First-principles data

compound & symmetry & system & functional & remark & result \\
\hline
BiTe2Br4 & P-1 & - & r²SCAN+rVV10 & - & formation energy -0.5 eV per atom \\
HgCd3Te4 & P-4m2 & Te on Cd's site, site 2f at 0.5 0.5 0.25 & r²SCAN+rVV10 with HSE06 band edges & further charges may be stable & emission width at 300 K (electron capture at charge +1) 0.35 eV \\
triclinic ordered Ga₁.₇₅Al₀.₂₅O₃(010) slab & #2 & top layer O, then Ga, O, Ga, 2 O, Ga, O, Ga, O, O and Al & r2SCAN & - & surface energy 1.7 J/m² \\
cubic Ga₂Sc₆O(100) slab & #225 & top layer Sc₄O, then Sc₂Ga₂ & r2SCAN & - & work function 3.4 eV \\
orthorhombic GaYBa₂Te₅ & #36 & Mg on the Ga site, under the most favorable growth conditions for the defect & r²SCAN+rVV10 with HSE06 band edges & further charges may be stable & formation energy with Fermi level at valence band top (charge +1) 0.54 eV; formation energy with Fermi level at valence band top (charge -1) 0.69 eV \\
monoclinic PdAg₂BaF₆ & #12 & Sr on the Ag site & r²SCAN with HSE06 band edges & further charges may be stable & transition level above valence band (+1/0) 1.75 eV; transition level below conduction band (+1/0) 1.54 eV \\
orthorhombic As & #64 & - & r²SCAN+rVV10 & - & exfoliation energy 27.2 meV/Å²; exfoliation energy 115 meV/atom; layer ionisation energy 4.92 eV; layer electron affinity 3.87 eV \\
YAB (YAl3(BO3)4) & R32 & F on O's site, site 9e at 0.15 0 0.5 & r²SCAN with HSE06 band edges & further charges may be stable & zero phonon line (hole capture at charge -1) 5.69 eV; relaxation energy (hole capture at charge -1) 1.66 eV; mean phonon energy (hole capture at charge -1) 100 meV; classical barrier to nonradiative capture (hole capture at charge -1) 2.45 eV; emission peak if radiative (hole capture at charge -1) 4.04 eV; emission width at 300 K (hole capture at charge -1) 0.98 eV \\
monoclinic HgCu₂SiTeS₃ & #8 & Cr on the Cu site & r²SCAN with HSE06 band edges & - & zero phonon line (hole capture at charge 0) 0.95 eV; relaxation energy (hole capture at charge 0) 0.31 eV; mean phonon energy (hole capture at charge 0) 19 meV; classical barrier to nonradiative capture (hole capture at charge 0) 0.33 eV; emission peak if radiative (hole capture at charge 0) 0.64 eV; emission width at 300 K (hole capture at charge 0) 0.30 eV \\
tetragonal LaOF & P4/nmm & Sm on La's site, in the growth that favours it most & r²SCAN with HSE06 band edges & - & formation energy with Fermi level in mid gap 0.21 eV \\
Nd2BiN & P4/nmm & - & r²SCAN+rVV10 & - & volume 26 Å³ per atom \\
orthorhombic Au₂Se₃O₁₀ & #36 & O self-interstitial, reservoirs: phases into which the host would decompose & r²SCAN+rVV10 with HSE06 band edges & - & formation energy with Fermi level in mid gap 1.17 eV \\
Y3Si & Pnma & (100) surface, ending in 2 Y over Si & r2SCAN & - & tensile surface stress averaged over directions 1.5 N/m \\
cubic Zn₄P₆N₁₂S & #217 & Nd on the Zn site & HSE06 & 4f levels left out & transition level above valence band (+1/0) 4.76 eV; transition level below conduction band (+1/0) 1.06 eV; transition level above valence band (0/-1) 5.19 eV; transition level below conduction band (0/-1) 0.64 eV; transition level above valence band (-1/-2) 5.36 eV; transition level below conduction band (-1/-2) 0.47 eV \\
monoclinic Cu₄Gd₄Rb₂S₉(001) slab & #12 & top layer Cu, then S & r2SCAN & - & surface energy 0.5 J/m² \\
SrMg3TiN4 & I41/a & C on N's site, site 16f at 0.08 0.08 0.69, in the growth that favours it most & r²SCAN with HSE06 band edges & - & formation energy with Fermi level at valence band top (charge +1) 1.13 eV; formation energy with Fermi level at valence band top (charge 0) 1.86 eV; formation energy with Fermi level at valence band top (charge -1) 3.31 eV \\